Simulation summary

Within RPBE//rev-vdW-DF2, amidinate ligand transfer to the Co(0001) surface (AlH$_{2}$(Me-amd)* → AlH$_{2}$* + Me-amd*) (Me-amd: N,N'-dimethylacetamidinate) (remark: only an estimate, as no saddle converged; a reactant or product has no intact minimum; further bonds break past the saddle) is found to have an activation barrier from the adsorbed reactant of 1.86 eV and an energy of the transition state relative to the gas-phase reactant of 1.37 eV.
Within RPBE//rev-vdW-DF2, the reaction Mo(NH2)(PF3)2* → Mo(NH)(PF3)2* + H* on Mo/N-terminated β-Mo2N(001) is found to have an activation barrier from the adsorbed reactant of 1.37 eV.
Within r2SCAN+rVV10//rev-vdW-DF2, the reaction cyclo[CH(SiI)CHCHCHCH]* → (Cp)* + SiI* on Co/Si-terminated CoSi2(110) (remark: the same calculation in rev-vdW-DF2 missed its lab check) is found to have an activation barrier from the adsorbed reactant of 0.80 eV.
Within rev-vdW-DF2, the reaction TiCpCl3* → TiCpCl2* + Cl* on Al-terminated γ-TiAl(110) precovered with 6.6 H per nm² (in-plane cell area 1.37 nm²) (remark: this method missed its lab check on clean surfaces' barriers; the layer rearranges into a lower form than its reference; counts from the reactant's rearranged layer; the top may be too high, as its layer is in a higher form than the reactant's) is found to have an activation barrier from the adsorbed reactant of 0.11 eV.
the reaction TiCpCl3* → TiCpCl2* + Cl* on Si/Ti-terminated Ti5Si3(0001) was studied in RPBE//rev-vdW-DF2 (remark: the program warned about an electronic state; the path may rise further; it probably has a faster way to split; only an estimate, as no saddle converged), where its activation barrier from the adsorbed reactant equals 0.00 eV and its energy of the transition state relative to the gas-phase reactant equals -1.04 eV.
Within optB88-vdW//rev-vdW-DF2, the CHOH* → COH* + H* elementary reaction on Si-terminated ZrSi$_{2}$ ((021) facet, axes c < a < b) (remark: the same calculation in rev-vdW-DF2 missed its lab check) is found to have an activation barrier from the adsorbed reactant of 0.99 eV.
Within RPBE//rev-vdW-DF2, the reaction chd* → cyclo[CH2CHCHCHCHCH]* + H* on Ir(111) precovered with 1.9 hfac per nm² (1.61 nm² cell, chd: 1,3-cyclohexadiene, hfac: hexafluoroacetylacetonate) is found to have an activation barrier from the adsorbed reactant of 0.64 eV.
Within RPBE//rev-vdW-DF2, the reaction TaCl* → Ta* + Cl* on Si-terminated TaSi2(10-12) precovered with 5.2 Cl per nm² (1.53 nm² cell) (remark: the layer rearranges into a higher form than its reference, and a lower one may exist; the barrier may be too high, as the path starts above the reactants' lowest state; the saddle has no imaginary mode on a rigid slab; the surface itself rearranges; the barrier may be too low, as DFT didn't follow the whole path) is found to have an activation barrier from the adsorbed reactant of 3.90 eV.
the reaction Rh(MeCp)* → Rh(cyclo[C(CH2)CHCHCHCH])* + H* on Rh(100) was studied in r2SCAN+rVV10//rev-vdW-DF2 (remark: the same calculation in rev-vdW-DF2 missed its lab check; a ligand is bound by another atom than usual; an adsorbate's ring lies on the surface, and has nearly left its metal; the barrier may be too low, as DFT didn't follow the whole path), where its activation barrier from the adsorbed reactant equals 0.49 eV.
TiBr$_{4}$(ads) → TiBr$_{3}$(ads) + Br(ads) on TiSi$_{2}$(111) (C54 phase, Si termination, I precoverage 5.9 nm⁻²) (in-plane cell area 1.36 nm²) was studied in optB88-vdW//rev-vdW-DF2 (remark: the same calculation in rev-vdW-DF2 missed its lab check on clean surfaces' barriers; the layer has a lower arrangement that the search missed; the layer rearranges into a higher form than its reference, and a lower one may exist; only an estimate, as no saddle converged), where its activation barrier from the adsorbed reactant equals 0.31 eV.
Within rev-vdW-DF2, SiI$_{3}$(ads) → SiI$_{2}$(ads) + I(ads) on hexagonal MoSi$_{2}$(10-11) (Si termination) (remark: this method missed its lab check; the surface itself rearranges; an adsorbate has partly split; further bonds break past the saddle) is found to have an activation barrier from the adsorbed reactant of 0.04 eV.
cyclo[CH$_{2}$CH$_{2}$CH$_{2}$CH$_{2}$CH](ads) → cyclo[CH$_{2}$CH$_{2}$CH$_{2}$CHCH](ads) + H(ads) on Al/Cu-terminated CuAl(001) (η2 phase, axes b < c < a) was studied in r2SCAN+rVV10//rev-vdW-DF2 (remark: the same calculation in rev-vdW-DF2 missed its lab check), where its activation barrier from the adsorbed reactant equals 1.19 eV.